crystal  symmetry  case  method  remark  result
SiGe5N8  No. 9  -  r²SCAN  -  a-axis lattice constant 8.147 Å; length of lattice vector b 14.04 Å; cell parameter along the c axis 5.887 Å; crystal density 4.966 g/cm3; average nearest-neighbor distance 1.795 Å; lattice angle β of the conventional cell 90.11 °
ScIr2Ga2  I4/mmm  -  HSE06  -  volume 17 Å^3/atom
Cd2Hg3Zn3Se8  No. 156  -  Stillinger-Weber (force field)  -  second-order elastic constant C44 19.85 GPa; Hill-averaged Poisson ratio 0.313; polycrystalline longitudinal sound velocity 3.693 km s⁻¹; shear sound speed (polycrystalline) 1.927 km s⁻¹; θ_D from elastic constants 217.1 K
V3Ru  No. 71  -  MS0  -  volume 13 Å^3/atom
CsKPdH2  No. 160  same cell size and shape as CsRbPdH2  r²SCAN  -  calculated band gap 2.1 eV
Ac2NOBr  P3m1  -  r²SCAN  -  highest zone-center phonon frequency of the computed cell 502.2 cm-1
Cd2MgHg2ZnS6  Cm  -  HSE06  -  crystal density 5.198 g/cm3; average nearest-neighbor distance 2.461 Å; a-axis lattice constant 15.12 Å; length of lattice vector b 4.091 Å; cell parameter along the c axis 9.721 Å; lattice angle β of the conventional cell 105.3 °
W3VC2Si2  No. 156  -  PBEsol  -  E_f -0.2 eV atom⁻¹
VTe2  No. 164  sheared by +1.2% between the [1-100] and [0001] axes  LDA  doubtful  strain energy per atom 0.234 meV/atom; shearing stress 0.315 GPa
BaNiCuSi  No. 187  -  PBEsol  -  min. optical phonon freq. at Γ (imag. as negative) 36.24 cm-1; basal-plane resistivity due to electron-phonon scattering at 300 K 15.27 micro-ohm cm; phonon contribution to the c-axis resistivity at 300 K 154.3 micro-ohm cm; electron-phonon coupling constant λ 0.366; 300 K electron mean free path 6.476 nm
HgZn3S4  No. 38  -  PBEsol  -  volume 21 Å^3/atom
CaZnO2  No. 63  -  PBEsol  -  harmonic average of the effective mass of holes over crystal directions 1.109 mₑ